At the DFT (LDA) level, the point defect Cl_Se in Zr₂Se (space group P6₃/mmc, No. 194) (1 in 8) shows an electronic DOS in a window of about ±0.4 eV centered on the Fermi energy of 0.702 states/eV per atom. At the DFT (PBEsol) level, the point defect V_Sn⁰ (site 3 of 3) in Sn₄Ga₃MgSr₂ (space group C222, No. 21) (30-atom cell) shows an electronic DOS in a window of about ±0.4 eV centered on the Fermi energy of 0.432 states/eV per atom. At the DFT (PBEsol) level, the point defect Pb_Sn in Sn₂Si₃C₂Ge₃ (space group C2, No. 5) (1 in 6) shows an electronic DOS in a window of about ±0.4 eV centered on the Fermi energy of 0.133 states/eV per atom. According to OFR2, ZrTaC2 (space group R-3m) has an electronic DOS in a window of about ±0.4 eV centered on the Fermi energy of 0.266 states/eV per atom. According to DFT (r2SCAN), the point defect Pb_Ge in Ta₂Hf₃Ge₃ (space group P6₃/mcm, No. 193) (1 in 12) has an electronic DOS in a window of about ±0.4 eV centered on the Fermi energy of 0.496 states/eV per atom. According to DFT (r2SCAN), the point defect S_Se⁰ (site 3 of 4) in Pt₂TaS₂Se₄ (space group Cm, No. 8) (27-atom cell) has an electronic DOS in a window of about ±0.4 eV centered on the Fermi energy of 0.312 states/eV per atom. At the DFT (PBEsol) level, the point defect V_Co⁰ in Al₄NiCoRu₂ (space group P4/mmm, No. 123) (32-atom cell) (remark: doubtful: the average over energy may be far from the value at the Fermi level itself, and can even change the other way) shows an electronic DOS in a window of about ±0.4 eV centered on the Fermi energy of 0.340 states/eV per atom. At the DFT (r2SCAN) level, the point defect V_Si⁰ in Co₄Fe₃Si (space group I4/mmm, No. 139) (32-atom cell) shows an electronic DOS in a window of about ±0.4 eV centered on the Fermi energy of 0.276 states/eV per atom, a spin polarization near the Fermi level of 14.69 %, a net spin magnetisation per cell of 59.96 μB and a maximum atom-resolved spin moment of 3.073 μB.